Relaxed structures from a DFT study of P on Al's site in Ga3AlAs4 (P-43m)

They can include metastable forms and reference structures, such as a clean host or a free molecule. Learned potentials proposed many of the starting structures, and made any amorphous part.

A periodic cell (Al5As24Ga18P, charge +2), relaxed in HSE06:
48
Lattice="-5.6712 -5.6712 5.6712 -5.6712 5.6712 5.6712 -5.6712 0 -11.3425" pbc="T T T"
As -7.113 1.433 -7.066
Ga -8.506 -2.841 -5.74
Al -5.695 -0.015 -5.651
Ga -8.516 2.841 -5.608
As -9.976 -4.304 -4.308
As -7.121 -1.456 -4.261
As -9.927 1.391 -4.256
As -4.255 1.398 -4.239
Ga -11.281 2.844 -2.853
Ga -11.402 -2.84 -2.833
Ga -2.863 -0.071 -2.849
Ga -8.506 -0.027 -2.833
Ga -5.674 2.804 -2.827
As -12.744 1.434 -1.457
As -9.923 -1.461 -1.443
As -4.298 -1.423 -1.423
As -7.103 1.395 -1.416
As -9.938 4.257 -1.406
Ga -8.517 -2.877 -0.01
Al -11.331 -0.015 -0.036
Al -5.703 -0.016 0.021
P -0.011 0.001 -0.009
Ga -8.517 2.812 -0.009
As -7.11 -1.466 1.427
As -12.736 -1.423 1.409
As -1.384 -1.363 1.362
As -9.93 1.396 1.4
As -4.288 1.432 1.439
As -7.096 4.257 1.39
Ga -5.631 -2.843 2.818
Ga -14.173 -0.07 2.831
Ga -8.527 -0.028 2.814
Ga -2.851 0.066 2.842
Ga -11.358 2.805 2.809
Ga -5.752 2.842 2.834
As -9.914 -1.453 4.244
As -4.253 -1.414 4.231
As -12.777 1.399 4.22
As -7.106 1.391 4.238
As -7.061 -4.305 4.291
Al -11.341 -0.014 5.635
Ga -8.517 2.841 5.589
Ga -8.529 -2.84 5.721
Al -5.682 0.004 5.664
As -9.919 1.434 7.049
As -7.111 -1.415 7.096
Ga -8.512 0.065 8.484
As -9.975 -1.368 9.96

A periodic cell (Al5As24Ga18P, charge +1, net moment 1 μB), relaxed in HSE06:
48
Lattice="-5.6712 -5.6712 5.6712 -5.6712 5.6712 5.6712 -5.6712 0 -11.3425" pbc="T T T"
As -7.103 1.415 -7.081
Ga -8.507 -2.844 -5.711
Al -5.689 -0.01 -5.664
Ga -8.51 2.829 -5.638
As -7.109 -1.44 -4.261
As -9.928 1.393 -4.262
As -4.262 1.409 -4.258
As -9.925 -4.26 -4.25
Ga -2.863 -0.042 -2.852
Ga -11.379 -2.843 -2.835
Ga -8.512 -0.021 -2.839
Ga -11.3 2.836 -2.849
Ga -5.677 2.816 -2.836
As -9.931 -1.439 -1.434
As -4.289 -1.422 -1.426
As -12.749 1.424 -1.445
As -7.101 1.401 -1.424
As -9.933 4.256 -1.409
Ga -8.517 -2.854 -0.01
Al -11.338 -0.007 -0.02
Al -5.698 -0.013 0.006
Ga -8.517 2.815 -0.009
As -12.748 -1.421 1.408
As -7.102 -1.447 1.425
As -9.932 1.402 1.409
As -4.284 1.419 1.421
As -7.1 4.258 1.392
Ga -5.653 -2.85 2.825
Ga -14.173 -0.041 2.834
Ga -8.522 -0.022 2.822
Ga -2.845 0.033 2.824
Ga -11.357 2.815 2.818
Ga -5.73 2.832 2.824
As -7.113 -4.267 4.244
As -9.927 -1.435 4.246
As -4.253 -1.419 4.236
As -12.772 1.409 4.24
As -7.103 1.393 4.242
As -4.272 4.238 4.252
Al -11.346 -0.006 5.649
Ga -8.522 2.831 5.613
Ga -8.53 -2.842 5.693
Al -5.681 -0.005 5.662
P -5.682 5.663 5.665
As -7.106 -1.422 7.088
As -9.925 1.418 7.065
As -7.088 4.248 7.065
Ga -8.516 0.028 8.498

A periodic cell (Al5As24Ga18P), relaxed in HSE06:
48
Lattice="-5.6712 -5.6712 5.6712 -5.6712 5.6712 5.6712 -5.6712 0 -11.3425" pbc="T T T"
Ga -8.484 0.074 -8.484
As -9.858 -1.415 -7.066
As -7.075 1.5 -7.082
Al -5.699 0.014 -5.679
Ga -8.495 2.855 -5.585
Ga -8.55 -2.879 -5.547
As -10.065 -4.375 -4.388
As -12.749 4.262 -4.262
As -12.738 -1.415 -4.192
As -7.075 -1.409 -4.241
As -9.921 1.393 -4.247
Ga -11.215 -2.871 -2.876
Ga -2.864 0.02 -2.867
Ga -5.663 -2.831 -2.829
Ga -8.481 -0.001 -2.816
Ga -14.155 0.067 -2.811
Ga -11.261 2.857 -2.822
As -7.077 -4.246 -1.413
As -9.906 -1.402 -1.402
As -4.244 -1.415 -1.417
As -7.079 1.43 -1.403
As -12.755 1.491 -1.4
As -9.895 4.312 -1.417
Ga -8.493 -2.831 0.005
Al -11.343 0.014 -0.014
Al -5.682 -0.031 -0.005
Ga -8.519 2.845 0
As -9.951 -4.234 1.391
As -9.925 1.413 1.42
As -4.262 1.384 1.403
As -7.094 4.252 1.416
As -12.762 -1.357 1.453
As -7.075 -1.443 1.458
Ga -11.342 -2.82 2.834
Ga -8.502 -0.003 2.844
Ga -14.234 0.13 2.785
Ga -5.671 2.814 2.814
Ga -5.586 -2.829 2.858
As -7.076 -4.265 4.263
As -9.893 -1.442 4.271
As -7.084 1.411 4.259
As -4.269 4.258 4.264
P -6.418 4.927 4.931
Al -11.355 -0.028 5.66
Al -5.677 -0.016 5.664
Ga -8.527 2.812 5.68
Ga -8.491 -2.831 5.753
As -9.943 1.381 7.085

A periodic cell (Al5As24Ga18P, charge -1, net moment 1 μB), relaxed in HSE06:
48
Lattice="-5.6712 -5.6712 5.6712 -5.6712 5.6712 5.6712 -5.6712 0 -11.3425" pbc="T T T"
As -7.073 1.41 -7.101
Ga -8.536 -2.789 -5.696
Al -5.657 0.01 -5.679
Ga -8.522 2.826 -5.696
P -10.713 5.031 -5.077
As -7.097 -1.391 -4.274
As -9.945 1.422 -4.261
As -9.932 -4.129 -4.197
Ga -11.395 -2.756 -2.822
Ga -5.688 -2.806 -2.837
Ga -8.524 0.013 -2.848
Ga -2.775 0.134 -2.792
Ga -11.379 2.808 -2.817
As -4.249 -1.365 -1.467
As -7.086 -4.233 -1.408
As -9.946 -1.371 -1.404
As -12.8 1.399 -1.387
As -7.097 1.43 -1.43
As -9.945 4.262 -1.437
Ga -8.519 -2.808 -0.012
Al -11.367 0.015 0.028
Al -5.673 0.006 -0.023
Ga -8.521 2.86 -0.018
As -4.249 1.448 1.347
As -9.93 -4.227 1.407
As -12.803 -1.4 1.411
As -7.1 -1.389 1.398
As -9.946 1.448 1.412
As -7.13 4.305 1.398
Ga -5.735 2.814 2.746
Ga -11.364 -2.811 2.815
Ga -8.534 0.007 2.81
Ga -14.211 0.051 2.824
Ga -2.835 0.053 2.786
Ga -5.781 -2.859 2.872
As -9.944 -1.398 4.237
As -4.265 -1.395 4.195
As -7.098 1.408 4.227
As -4.277 4.162 4.172
As -6.945 -4.36 4.378
Ga -8.454 -2.865 5.545
Ga -8.538 2.844 5.598
Al -11.339 0.023 5.669
Al -5.675 -0.003 5.661
As -7.148 -1.39 7.065
As -9.955 1.474 7.08
As -7.105 4.201 7.078
Ga -8.562 0.036 8.495

A periodic cell (Al5As24Ga18P, charge -2), relaxed in HSE06:
48
Lattice="-5.6712 -5.6712 5.6712 -5.6712 5.6712 5.6712 -5.6712 0 -11.3425" pbc="T T T"
As -7.049 1.411 -7.109
Al -5.638 0.019 -5.69
Ga -8.517 2.806 -5.692
Ga -8.534 -2.762 -5.643
P -10.819 5.08 -5.252
As -7.065 -1.361 -4.265
As -9.945 1.417 -4.252
As -9.96 -4.032 -4.176
Ga -5.696 -2.801 -2.816
Ga -11.355 -2.702 -2.777
Ga -8.525 0.009 -2.841
Ga -2.755 0.149 -2.772
Ga -11.39 2.79 -2.802
As -4.227 -1.378 -1.467
As -7.121 -4.242 -1.422
As -12.828 1.399 -1.359
As -7.089 1.434 -1.438
As -9.941 4.257 -1.446
As -9.942 -1.317 -1.343
Ga -8.506 -2.796 -0.004
Al -5.659 0 -0.048
Ga -8.524 2.857 -0.02
Al -11.388 0.041 0.066
As -4.224 1.411 1.316
As -9.913 -4.229 1.406
As -12.822 -1.398 1.425
As -7.077 -1.377 1.396
As -9.95 1.46 1.436
As -7.136 4.3 1.403
Ga -5.728 2.759 2.697
Ga -11.356 -2.803 2.811
Ga -8.532 -0.002 2.811
Ga -2.778 0.028 2.751
Ga -14.287 0.079 2.761
Ga -5.766 -2.847 2.882
As -4.269 4.036 4.13
As -9.957 -1.379 4.248
As -4.233 -1.382 4.192
As -7.099 1.397 4.222
As -6.927 -4.337 4.395
Ga -8.448 -2.851 5.545
Ga -8.553 2.804 5.619
Al -11.371 0.036 5.669
Al -5.67 -0.012 5.659
As -7.145 -1.383 7.081
As -9.975 1.442 7.097
As -7.086 4.128 7.057
Ga -8.59 -0.003 8.529

A periodic cell (Al5As24Ga18P, charge +2), relaxed in DD-RSH-CAM:
48
Lattice="-5.6712 -5.6712 5.6712 -5.6712 5.6712 5.6712 -5.6712 0 -11.3425" pbc="T T T"
As -7.11 1.431 -7.062
Ga -8.508 -2.844 -5.739
Al -5.696 -0.014 -5.648
Ga -8.517 2.843 -5.608
As -9.98 -4.309 -4.313
As -7.12 -1.455 -4.263
As -9.93 1.388 -4.259
As -4.257 1.396 -4.24
Ga -11.281 2.846 -2.855
Ga -11.401 -2.843 -2.835
Ga -2.861 -0.071 -2.847
Ga -8.506 -0.027 -2.832
Ga -5.675 2.805 -2.827
As -12.74 1.432 -1.456
As -9.924 -1.461 -1.442
As -4.302 -1.418 -1.419
As -7.1 1.393 -1.412
As -9.942 4.262 -1.402
Ga -8.517 -2.878 -0.011
Al -11.33 -0.014 -0.039
Al -5.705 -0.015 0.025
P -0.011 0 -0.009
Ga -8.517 2.814 -0.009
As -7.109 -1.465 1.427
As -12.732 -1.419 1.404
As -1.38 -1.358 1.357
As -9.933 1.394 1.396
As -4.292 1.431 1.438
As -7.091 4.262 1.386
Ga -5.632 -2.845 2.82
Ga -14.175 -0.07 2.829
Ga -8.527 -0.028 2.814
Ga -2.849 0.065 2.841
Ga -11.357 2.806 2.809
Ga -5.752 2.844 2.836
As -9.915 -1.452 4.246
As -4.255 -1.411 4.233
As -12.775 1.397 4.221
As -7.103 1.387 4.242
As -7.056 -4.31 4.296
Al -11.339 -0.013 5.632
Ga -8.515 2.843 5.589
Ga -8.528 -2.842 5.72
Al -5.682 0.003 5.664
As -9.921 1.432 7.045
As -7.108 -1.413 7.094
Ga -8.513 0.064 8.484
As -9.979 -1.363 9.964

A periodic cell (Al5As24Ga18P, charge +1, net moment 1 μB), relaxed in DD-RSH-CAM:
48
Lattice="-5.6712 -5.6712 5.6712 -5.6712 5.6712 5.6712 -5.6712 0 -11.3425" pbc="T T T"
As -7.099 1.411 -7.078
Ga -8.507 -2.845 -5.711
Al -5.689 -0.009 -5.663
Ga -8.51 2.828 -5.639
As -9.928 -4.264 -4.253
As -7.105 -1.436 -4.266
As -9.932 1.389 -4.265
As -4.266 1.405 -4.261
Ga -2.863 -0.043 -2.853
Ga -11.379 -2.843 -2.835
Ga -8.512 -0.022 -2.839
Ga -11.3 2.837 -2.849
Ga -5.677 2.816 -2.836
As -9.936 -1.435 -1.429
As -4.293 -1.417 -1.421
As -12.745 1.42 -1.441
As -7.097 1.397 -1.42
As -9.938 4.261 -1.403
Ga -8.517 -2.854 -0.01
Al -11.339 -0.006 -0.019
Al -5.698 -0.012 0.006
Ga -8.517 2.815 -0.009
As -12.743 -1.417 1.404
As -7.098 -1.443 1.42
As -9.936 1.398 1.406
As -4.288 1.415 1.418
As -7.095 4.262 1.387
Ga -5.653 -2.85 2.825
Ga -14.173 -0.042 2.834
Ga -8.522 -0.023 2.822
Ga -2.845 0.032 2.824
Ga -11.357 2.815 2.817
Ga -5.73 2.833 2.824
As -7.109 -4.271 4.247
As -4.258 -1.415 4.241
As -12.768 1.405 4.243
As -7.099 1.389 4.246
As -9.932 -1.431 4.251
As -4.277 4.243 4.257
Al -11.346 -0.004 5.65
Ga -8.522 2.83 5.613
Ga -8.53 -2.843 5.693
Al -5.681 -0.004 5.663
P -5.682 5.664 5.665
As -7.101 -1.418 7.084
As -9.929 1.414 7.061
As -7.084 4.252 7.061
Ga -8.516 0.027 8.498

A periodic cell (Al5As24Ga18P), relaxed in DD-RSH-CAM:
48
Lattice="-5.6712 -5.6712 5.6712 -5.6712 5.6712 5.6712 -5.6712 0 -11.3425" pbc="T T T"
As -7.069 -1.4 -9.935
Ga -8.482 0.075 -8.483
As -9.858 -1.413 -7.063
As -7.072 1.502 -7.079
As -9.943 4.267 -7.069
Al -5.702 0.013 -5.68
Ga -8.496 2.858 -5.583
Ga -8.556 -2.884 -5.544
As -10.082 -4.39 -4.404
As -9.925 1.389 -4.251
As -12.735 -1.412 -4.192
As -7.075 -1.41 -4.244
Ga -11.212 -2.876 -2.881
Ga -2.862 0.024 -2.865
Ga -5.661 -2.831 -2.83
Ga -8.481 -0.001 -2.816
Ga -14.155 0.068 -2.809
Ga -11.258 2.859 -2.823
As -9.908 -1.402 -1.402
As -4.244 -1.411 -1.414
As -7.076 1.428 -1.398
As -12.752 1.492 -1.398
As -9.896 4.317 -1.414
Ga -8.493 -2.832 0.006
Al -11.344 0.014 -0.018
Al -5.683 -0.032 -0.004
Ga -8.519 2.846 0.001
As -9.956 -4.238 1.388
As -9.928 1.409 1.415
As -4.266 1.38 1.401
As -7.09 4.256 1.415
As -12.758 -1.351 1.451
As -7.072 -1.442 1.458
Ga -11.342 -2.819 2.835
Ga -8.502 -0.003 2.844
Ga -14.239 0.133 2.779
Ga -5.667 2.816 2.816
Ga -5.583 -2.83 2.86
As -7.067 -4.267 4.271
As -9.893 -1.441 4.275
As -12.747 1.422 4.258
As -7.08 1.41 4.263
P -6.425 4.921 4.925
Al -11.356 -0.029 5.656
Al -5.678 -0.018 5.663
Ga -8.524 2.814 5.684
Ga -8.489 -2.832 5.755
As -9.946 1.377 7.08

A periodic cell (Al5As24Ga18P, charge -1, net moment 1 μB), relaxed in DD-RSH-CAM:
48
Lattice="-5.6712 -5.6712 5.6712 -5.6712 5.6712 5.6712 -5.6712 0 -11.3425" pbc="T T T"
As -7.071 1.408 -7.094
Ga -8.537 -2.79 -5.702
Al -5.656 0.01 -5.676
Ga -8.525 2.829 -5.697
P -10.707 5.031 -5.07
As -7.097 -1.391 -4.279
As -9.949 1.42 -4.264
As -9.939 -4.132 -4.205
Ga -11.401 -2.757 -2.823
Ga -5.689 -2.806 -2.838
Ga -8.524 0.012 -2.849
Ga -2.768 0.137 -2.785
Ga -11.38 2.811 -2.82
As -4.253 -1.36 -1.467
As -7.083 -4.238 -1.407
As -9.95 -1.371 -1.404
As -12.796 1.396 -1.386
As -7.095 1.425 -1.426
As -9.949 4.266 -1.435
Ga -8.518 -2.81 -0.013
Al -11.366 0.014 0.027
Al -5.673 0.005 -0.02
Ga -8.522 2.86 -0.019
As -4.252 1.449 1.344
As -9.929 -4.231 1.408
As -12.8 -1.397 1.408
As -7.097 -1.39 1.398
As -9.949 1.445 1.409
As -7.13 4.311 1.394
Ga -5.739 2.817 2.746
Ga -11.364 -2.812 2.816
Ga -8.534 0.006 2.81
Ga -14.213 0.051 2.822
Ga -2.836 0.057 2.785
Ga -5.783 -2.865 2.878
As -9.944 -1.399 4.24
As -4.269 -1.391 4.194
As -7.095 1.405 4.231
As -4.285 4.173 4.175
As -6.926 -4.377 4.396
Ga -8.448 -2.87 5.543
Ga -8.538 2.847 5.594
Al -11.336 0.021 5.669
Al -5.674 -0.004 5.662
As -7.149 -1.387 7.061
As -9.958 1.476 7.076
As -7.104 4.211 7.071
Ga -8.564 0.04 8.494

A periodic cell (Al5As24Ga18P, charge -2), relaxed in DD-RSH-CAM:
48
Lattice="-5.6712 -5.6712 5.6712 -5.6712 5.6712 5.6712 -5.6712 0 -11.3425" pbc="T T T"
As -7.051 1.41 -7.102
Ga -8.535 -2.762 -5.651
Al -5.638 0.019 -5.688
Ga -8.521 2.81 -5.692
P -10.815 5.087 -5.246
As -7.065 -1.361 -4.27
As -9.949 1.414 -4.255
As -9.966 -4.035 -4.183
Ga -5.698 -2.801 -2.816
Ga -11.363 -2.702 -2.778
Ga -8.524 0.007 -2.842
Ga -2.747 0.154 -2.764
Ga -11.39 2.794 -2.805
As -4.229 -1.373 -1.468
As -7.122 -4.248 -1.423
As -12.824 1.397 -1.36
As -7.085 1.43 -1.436
As -9.944 4.26 -1.442
As -9.946 -1.317 -1.344
Ga -8.506 -2.798 -0.004
Al -5.658 -0.001 -0.047
Ga -8.523 2.856 -0.02
Al -11.387 0.04 0.065
As -4.226 1.413 1.312
As -9.911 -4.236 1.407
As -12.818 -1.396 1.424
As -7.071 -1.378 1.397
As -9.952 1.457 1.435
As -7.137 4.307 1.401
Ga -2.778 0.032 2.749
Ga -5.732 2.761 2.695
Ga -11.352 -2.804 2.812
Ga -8.531 -0.004 2.812
Ga -14.289 0.075 2.76
Ga -5.769 -2.854 2.889
As -4.278 4.047 4.132
As -4.236 -1.378 4.187
As -7.096 1.394 4.225
As -9.955 -1.38 4.255
As -6.906 -4.356 4.415
Ga -8.441 -2.858 5.541
Ga -8.554 2.806 5.616
Al -11.371 0.036 5.668
Al -5.669 -0.014 5.658
As -7.085 4.137 7.05
As -7.148 -1.38 7.077
As -9.98 1.443 7.094
Ga -8.592 0.001 8.528

A periodic cell (Al5As24Ga18P, charge -1, atomic moments summing to 0.5 μB), relaxed in r2SCAN with forces of up to 0.12 eV/Å left:
48
Lattice="-5.6712 -5.6712 5.6712 -5.6712 5.6712 5.6712 -5.6712 0 -11.3425" pbc="T T T"
Ga -8.459 0.038 -8.493
As -9.863 -1.399 -7.064
As -7.052 1.473 -7.087
As -9.897 4.196 -7.079
Al -11.335 -0.004 -5.663
Al -5.666 0.029 -5.673
Ga -8.469 2.839 -5.6
Ga -8.561 -2.87 -5.539
As -10.075 -4.365 -4.382
As -12.74 -1.399 -4.195
As -7.061 -1.393 -4.247
As -9.914 1.41 -4.227
As -12.743 4.161 -4.161
Ga -11.226 -2.861 -2.874
Ga -5.66 -2.809 -2.811
Ga -14.174 0.045 -2.789
Ga -8.483 0 -2.816
Ga -2.805 0.051 -2.826
Ga -11.28 2.812 -2.746
As -7.077 -4.238 -1.399
As -9.925 -1.378 -1.392
As -4.209 -1.403 -1.412
As -7.072 1.446 -1.418
As -9.88 4.307 -1.404
As -12.771 1.45 -1.348
Ga -8.495 -2.806 0
Al -11.347 0.015 0.032
Al -5.651 0.011 -0.03
Ga -8.497 2.857 0.015
As -9.919 -4.226 1.404
As -7.071 -1.376 1.404
As -9.919 1.437 1.44
As -4.216 1.398 1.383
As -7.075 4.259 1.434
As -12.771 -1.361 1.472
Ga -11.327 -2.809 2.832
Ga -5.624 -2.759 2.827
Ga -8.488 0.014 2.847
Ga -14.24 0.143 2.79
Ga -5.631 2.813 2.814
As -7.093 -4.123 4.199
As -9.918 -1.391 4.269
As -7.065 1.425 4.258
P -6.293 5.039 5.086
Ga -8.482 -2.786 5.699
Al -11.35 0.007 5.687
Ga -8.49 2.824 5.7
As -9.939 1.412 7.109
